When Ca and V on each other's sites in CaV2O6 [C2/m] (charge: 0) is calculated with r²SCAN, the site-exchange energy for two neighboring atoms is 4.03 eV. When the interchange of one Si atom and one W atom in hexagonal tungsten silicide [P6_222, #180] (charge: 0) is calculated with r²SCAN, the site-exchange energy for two neighboring atoms is 4.65 eV. We ran r²SCAN on the interchange of one Au atom and one Ru atom in intermetallic Y4Ru3Au [P4/mmm, #123] (charge: 0) and found that its site-exchange energy for two neighboring atoms is -0.13 eV. When the interchange of one In atom and one Rh atom in intermetallic La2RhIn8 [P4/mmm, #123] (charge: 0) is calculated with r²SCAN, the site-exchange energy for two neighboring atoms is 2.47 eV. We ran r²SCAN on the interchange of one Ni atom and one Ti atom in eta-carbide-type Ni2OTi4 (charge: 0) and found that its site-exchange energy for two neighboring atoms is 1.57 eV. We ran r²SCAN on S and V on each other's sites in V3S4 [P63/m] (charge: 0) (remark: ends as another defect, in which an exchanged atom lies far from the site that it was given) and found that its site-exchange energy for two neighboring atoms is 6.38 eV. We ran r2SCAN+rVV10 on the interchange of one Ag atom and one V atom in AgP2S6V [P2/c, #13] (charge: 0) and found that its site-exchange energy for two neighboring atoms is 0.63 eV. When the interchange of one Ta atom and one Zr atom in zirconium tantalum carbide Zr4Ta2C5 [C2/m, #12] (charge: 0) is calculated with r²SCAN, the site-exchange energy for two neighboring atoms is 0.20 eV.